Calculated properties

Ir4SiGe3 [Cm]
functional: PBE+rVV10L
remark: doubtful: it includes the strain energy of another functional's geometry
energy of formation: -0.31 eV/atom

tetragonal tungsten trioxide [P4/ncc]
functional: PBE
energy of formation: -2.16 eV/atom
experiment: WO3 (yellow, P21/c): formation enthalpy = -200.8 kcal/mol (298 K)

Li4Fe4As3Bi [P4mm]
functional: PBE
remark: doubtful: it includes the strain energy of another functional's geometry
energy of formation: -0.30 eV/atom

K2TaNbO6 [R3m]
functional: TPSS
remark: doubtful: it includes the strain energy of another functional's geometry
energy of formation: -2.61 eV/atom

C54 TiGe2 [Fddd]
functional: PBE
energy of formation: -0.42 eV/atom

InAlAsSb [Pm]
functional: LAK
remark: doubtful: it includes the strain energy of another functional's geometry
energy of formation: -0.33 eV/atom

antiperovskite Sc3InC [Pm-3m]
functional: PBEsol
energy of formation: -0.74 eV/atom

2H-silicon carbide
functional: PBEsol
energy of formation: -0.27 eV/atom
experiment: SiC (phase not stated): formation enthalpy = -65.3 kJ/mol (298 K, marked uncertain)

Hf3W3C5 [Cm]
functional: PBE
remark: doubtful: it includes the strain energy of another functional's geometry
energy of formation: -0.52 eV/atom

AgCuO [Cmme]
functional: PBEsol+D3(BJ)
remark: doubtful: it includes the strain energy of another functional's geometry
energy of formation: -0.09 eV/atom

Ag4AuCuSn2 [Amm2]
functional: PBEsol
energy of formation: -0.03 eV/atom

InAl2GaO6 [Cm]
functional: SevenNet-0 (machine-learned potential)
energy of formation: -2.36 eV/atom